First-principles data

r²SCAN + spin-orbit coupling predicts that holes in B₆P (R3̄m) has a maximum PF/τ at 300 K of 34 ×10¹⁰ W/(m K² s), a maximum PF/τ at 600 K of 69 ×10¹⁰ W/(m K² s) and a maximum PF/τ at 900 K of 110 ×10¹⁰ W/(m K² s).
r²SCAN + spin-orbit coupling predicts that mobile electrons in Ba₃O₆Sn₂Sr (P3̄m1) has a maximum PF/τ at 300 K of 9.7 ×10¹⁰ W/(m K² s), a maximum PF/τ at 600 K of 32 ×10¹⁰ W/(m K² s) and a maximum PF/τ at 900 K of 51 ×10¹⁰ W/(m K² s).
HSE06 + spin-orbit coupling gives electrons in Zn2GaPN4 (I-4) a maximum PF/τ at 300 K of 2.3 ×10¹⁰ W/(m K² s), a maximum PF/τ at 600 K of 6.4 ×10¹⁰ W/(m K² s) and a maximum PF/τ at 900 K of 12 ×10¹⁰ W/(m K² s).
HSE06 + spin-orbit coupling gives mobile electrons in skutterudite IrSb₃ a maximum PF/τ at 300 K of 18 ×10¹⁰ W/(m K² s), a maximum PF/τ at 600 K of 33 ×10¹⁰ W/(m K² s) and a maximum PF/τ at 900 K of 49 ×10¹⁰ W/(m K² s).
HSE06 + spin-orbit coupling predicts that holes in O₉Sr₄Ta₂ (P6₃/m) (remark: The holes are so heavy that they may hop rather than move in bands, which the calculation assumes) has a maximum PF/τ at 300 K of 10 ×10¹⁰ W/(m K² s), a maximum PF/τ at 600 K of 9.6 ×10¹⁰ W/(m K² s) and a maximum PF/τ at 900 K of 9.4 ×10¹⁰ W/(m K² s).
r²SCAN + spin-orbit coupling predicts that mobile electrons in In₂O₅Ti (Pnma) has a maximum PF/τ at 300 K of 2.3 ×10¹⁰ W/(m K² s), a maximum PF/τ at 600 K of 6.5 ×10¹⁰ W/(m K² s) and a maximum PF/τ at 900 K of 12 ×10¹⁰ W/(m K² s).
HSE06 + spin-orbit coupling predicts that holes in KNa₃O₅W (C2/m) (remark: The holes are so heavy that they may hop rather than move in bands, which the calculation assumes) has a maximum PF/τ at 300 K of 9.6 ×10¹⁰ W/(m K² s), a maximum PF/τ at 600 K of 10 ×10¹⁰ W/(m K² s) and a maximum PF/τ at 900 K of 10 ×10¹⁰ W/(m K² s).
HSE06 + spin-orbit coupling predicts that holes in BaCl₂·2H₂O (P2₁/c) (remark: The holes are so heavy that they may hop rather than move in bands, which the calculation assumes) has a maximum PF/τ at 300 K of 4.7 ×10¹⁰ W/(m K² s), a maximum PF/τ at 600 K of 6.4 ×10¹⁰ W/(m K² s) and a maximum PF/τ at 900 K of 6.8 ×10¹⁰ W/(m K² s).